one argon atom introduced into the amorphous WSi2 structure, over-barrier hopping only, averaged over simulation cells by r2SCAN + harmonic transition-state theory (remark: not checked against measurements; a site's energy may be too low, if the glass itself settled; a cell of the glass isn't fully settled; the settled glass's own saddles weren't calculated, which makes the barrier unsure; a most stable site has a host atom moved to another place, and a lower one may have been missed; the chain of hops may not join up in DFT; mostly host atoms move at a saddle, so the prefactor is poor; for H in metallic glasses such barriers are mostly above the measured ones; a learned potential made the glass; may be off by several orders of magnitude) -> decadic logarithm of the 25 °C diffusion constant in m²/s -87.8, decadic logarithm of the 100 °C diffusion constant in m²/s -71.5, decadic logarithm of the 400 °C diffusion constant in m²/s -42.7
NbSi2 (P6222), O migration by the interstitial mechanism, in the slowest direction, along [001] by r2SCAN + harmonic transition-state theory (remark: not checked against measurements; reaching this path from the most stable site may cost more) -> common logarithm of the diffusion constant in m² s⁻¹ at 100 °C -18.1, common logarithm of the diffusion constant in m² s⁻¹ at 400 °C -12.9, common logarithm of the diffusion constant in m² s⁻¹ at 800 °C -10.5, activation energy for diffusion from the Arrhenius slope at 400 °C 0.86 eV, log₁₀ of the diffusivity prefactor in m²/s at 400 °C -6.5
TaN (P-6m2), interstitial iodine diffusion, kick-out configuration with I in place of N at the energy minimum, transport in the fastest direction, lying within the (001) plane by r2SCAN+rVV10 + harmonic transition-state theory on rescaled r2SCAN geometries and vibrations (remark: not checked against measurements; the small cell strains the interstitial, raising its energy; the small cell strains the saddle, raising its energy; one saddle of the network is mostly a move of host atoms, with an assumed prefactor; a lower path may have been missed; most of the impurity would be trapped at vacancies, so a measured diffusivity would be lower) -> common logarithm of the diffusion constant in m² s⁻¹ at 100 °C -86.5, common logarithm of the diffusion constant in m² s⁻¹ at 400 °C -51.0, common logarithm of the diffusion constant in m² s⁻¹ at 800 °C -34.5, activation energy for diffusion from the Arrhenius slope at 400 °C 5.90 eV, log₁₀ of the diffusivity prefactor in m²/s at 400 °C -6.8
Ti2CN (I4_1/amd), interstitial boron diffusion, [001] direction, where diffusivity is lowest by PBEsol + harmonic transition-state theory on rescaled r2SCAN geometries and vibrations (remark: not checked against measurements; most of the impurity would be trapped at vacancies, so a measured diffusivity would be lower) -> common logarithm of the diffusion constant in m² s⁻¹ at 100 °C -25.5, common logarithm of the diffusion constant in m² s⁻¹ at 400 °C -17.0, common logarithm of the diffusion constant in m² s⁻¹ at 800 °C -13.1, activation energy for diffusion from the Arrhenius slope at 400 °C 1.40 eV, log₁₀ of the diffusivity prefactor in m²/s at 400 °C -6.5
Ta2C (P-3m1), interstitial fluorine diffusion, fast-diffusion direction, parallel to the (001) plane by r2SCAN + harmonic transition-state theory (remark: not checked against measurements; one saddle of the network is mostly a move of host atoms, with an assumed prefactor) -> common logarithm of the diffusion constant in m² s⁻¹ at 100 °C -30.3, common logarithm of the diffusion constant in m² s⁻¹ at 400 °C -19.6, common logarithm of the diffusion constant in m² s⁻¹ at 800 °C -14.6, activation energy for diffusion from the Arrhenius slope at 400 °C 1.79 eV, log₁₀ of the diffusivity prefactor in m²/s at 400 °C -6.2
Ta2N (P-31m), interstitial bromine diffusion, [001] direction, where diffusivity is lowest by RPBE + harmonic transition-state theory on rescaled r2SCAN geometries and vibrations (remark: not checked against measurements; the lowest interstitial has a host atom off its site, which may take a high barrier to reach; in the undisturbed crystal it would dissolve less, bind to vacancies more strongly and perhaps move faster; the small cell strains the interstitial, raising its energy; the small cell strains the saddle, raising its energy; most of the impurity would be trapped at vacancies, so a measured diffusivity would be lower; reaching this path from the most stable site may cost more) -> common logarithm of the diffusion constant in m² s⁻¹ at 100 °C -34.5, common logarithm of the diffusion constant in m² s⁻¹ at 400 °C -22.3, common logarithm of the diffusion constant in m² s⁻¹ at 800 °C -16.6, activation energy for diffusion from the Arrhenius slope at 400 °C 2.04 eV, log₁₀ of the diffusivity prefactor in m²/s at 400 °C -7.0
HfN (Fm-3m), C migration by the interstitial mechanism, at rest C takes a site of N and pushes that atom out by r2SCAN + harmonic transition-state theory (remark: not checked against measurements; most of the impurity would be trapped at vacancies, so a measured diffusivity would be lower; reaching this path from the most stable site may cost more) -> common logarithm of the diffusion constant in m² s⁻¹ at 100 °C -40.4, common logarithm of the diffusion constant in m² s⁻¹ at 400 °C -25.5, common logarithm of the diffusion constant in m² s⁻¹ at 800 °C -18.6, activation energy for diffusion from the Arrhenius slope at 400 °C 2.46 eV, log₁₀ of the diffusivity prefactor in m²/s at 400 °C -7.1
Au (Fm-3m), interstitial fluorine diffusion by r2SCAN+rVV10 + harmonic transition-state theory on rescaled r2SCAN geometries and vibrations (remark: not checked against measurements; most of the impurity would be trapped at vacancies, so a measured diffusivity would be lower) -> common logarithm of the diffusion constant in m² s⁻¹ at 100 °C -11.4, common logarithm of the diffusion constant in m² s⁻¹ at 400 °C -9.3, common logarithm of the diffusion constant in m² s⁻¹ at 800 °C -8.2, activation energy for diffusion from the Arrhenius slope at 400 °C 0.36 eV, log₁₀ of the diffusivity prefactor in m²/s at 400 °C -6.6
TaSi2 (P6_222), interstitial chlorine diffusion, fast-diffusion direction, parallel to the (001) plane by RPBE + harmonic transition-state theory on rescaled r2SCAN geometries and vibrations (remark: not checked against measurements; one saddle of the network is mostly a move of host atoms, with an assumed prefactor; most of the impurity would be trapped at vacancies, so a measured diffusivity would be lower) -> common logarithm of the diffusion constant in m² s⁻¹ at 100 °C -17.7, common logarithm of the diffusion constant in m² s⁻¹ at 400 °C -12.8, common logarithm of the diffusion constant in m² s⁻¹ at 800 °C -10.6, activation energy for diffusion from the Arrhenius slope at 400 °C 0.81 eV, log₁₀ of the diffusivity prefactor in m²/s at 400 °C -6.8
one chlorine atom introduced into the amorphous Ta50N32O18 structure, over-barrier hopping only, averaged over simulation cells by r2SCAN + harmonic transition-state theory (remark: not checked against measurements; a cell of the glass isn't fully settled; the settled glass's own saddles weren't calculated, which makes the barrier unsure; a most stable site has a host atom moved to another place, and a lower one may have been missed; an unconverged hop may be higher; leaves out a cell with no converged saddle; for H in metallic glasses such barriers are mostly above the measured ones; a learned potential made the glass; may be off by several orders of magnitude) -> decadic logarithm of the 25 °C diffusion constant in m²/s -93.3, decadic logarithm of the 100 °C diffusion constant in m²/s -75.9, decadic logarithm of the 400 °C diffusion constant in m²/s -45.2
WC (P-6m2), O migration by the interstitial mechanism, in the slowest direction, nearly isotropic by r2SCAN+rVV10 + harmonic transition-state theory on rescaled r2SCAN geometries and vibrations (remark: not checked against measurements; a lower path may have been missed; most of the impurity would be trapped at vacancies, so a measured diffusivity would be lower) -> common logarithm of the diffusion constant in m² s⁻¹ at 100 °C -44.4, common logarithm of the diffusion constant in m² s⁻¹ at 400 °C -27.1, common logarithm of the diffusion constant in m² s⁻¹ at 800 °C -19.0, activation energy for diffusion from the Arrhenius slope at 400 °C 2.89 eV, log₁₀ of the diffusivity prefactor in m²/s at 400 °C -5.5
Ta (P4_2/mnm), interstitial carbon diffusion, fast-diffusion direction, almost isotropic by RPBE + harmonic transition-state theory on rescaled r2SCAN geometries and vibrations (remark: the same calculation in r2SCAN missed its lab check on diffusivities) -> common logarithm of the diffusion constant in m² s⁻¹ at 100 °C -18.7, common logarithm of the diffusion constant in m² s⁻¹ at 400 °C -12.9, common logarithm of the diffusion constant in m² s⁻¹ at 800 °C -10.3, activation energy for diffusion from the Arrhenius slope at 400 °C 0.95 eV, log₁₀ of the diffusivity prefactor in m²/s at 400 °C -5.8
Os (P6_3/mmc), interstitial nitrogen diffusion, parallel to [001], where diffusion is fastest by r2SCAN+rVV10 + harmonic transition-state theory on rescaled r2SCAN geometries and vibrations (remark: the same calculation in r2SCAN missed its lab check on diffusivities; reaching this path from the most stable site may cost more) -> common logarithm of the diffusion constant in m² s⁻¹ at 100 °C -22.3, common logarithm of the diffusion constant in m² s⁻¹ at 400 °C -15.2, common logarithm of the diffusion constant in m² s⁻¹ at 800 °C -11.9, activation energy for diffusion from the Arrhenius slope at 400 °C 1.18 eV, log₁₀ of the diffusivity prefactor in m²/s at 400 °C -6.4
Ru2Al3 (I4/mmm), interstitial sulfur diffusion, fast-diffusion direction, parallel to the (001) plane by PBEsol + harmonic transition-state theory on rescaled r2SCAN geometries and vibrations (remark: not checked against measurements; most of the impurity would be trapped at vacancies, so a measured diffusivity would be lower) -> common logarithm of the diffusion constant in m² s⁻¹ at 100 °C -36.5, common logarithm of the diffusion constant in m² s⁻¹ at 400 °C -23.1, common logarithm of the diffusion constant in m² s⁻¹ at 800 °C -16.9, activation energy for diffusion from the Arrhenius slope at 400 °C 2.23 eV, log₁₀ of the diffusivity prefactor in m²/s at 400 °C -6.4